Calculated properties

According to r2SCAN+rVV10, the reaction BuCCH → C6H10(HO)* (in which the surface's Si-O bond parts, with what it took from the surface in brackets; BuCCH = 1-hexyne) on amorphous SiO2 with 4.1 OH per nm² (1.45 nm² cell) (remark: this method missed its lab check on barriers; one patch of a glass that a learned potential made; the slab has a lower form) has an activation barrier from the adsorbed state of 2.42 eV and a transition-state energy relative to the separated reactants of 1.46 eV.